Simulation summary

a cluster of 5 Zn atoms on the clean Ti termination of TiN(111) (lowest-lying isomer found, unreacted with the support) was studied in RPBE (remark: the same calculation in r2SCAN+rVV10 missed its lab check; a larger cell may hold a lower, longer shape; the program warned about an electronic state; the slab's magnetism may be an artefact), where its reaction energy for cluster(N) → cluster(N−1) + isolated adatom, all adsorbed equals 0.23 eV.
Within rev-vdW-DF2, a 3-atom Ni cluster on the hydroxylated α-Al2O3(0001) surface (bridging OH density 15.3 nm⁻²) (lowest-lying isomer found, unreacted with the support) (remark: the same calculation in r2SCAN+rVV10 missed its lab check; may include a change of the surface itself) is found to have a reaction energy for cluster(N) → cluster(N−1) + isolated adatom, all adsorbed of 1.68 eV.
the Co_6 cluster on α-cristobalite SiO2(101) with 4.9 Si-CH3 groups per nm² (lowest-lying isomer found, unreacted with the support) was studied in DFT-PBEsol (remark: the same calculation in r2SCAN+rVV10 missed its lab check; may include a change of the surface itself; rests on an intact structure that is metastable against reacting with the surface), where its reaction energy for cluster(N) → cluster(N−1) + isolated adatom, all adsorbed equals 4.54 eV.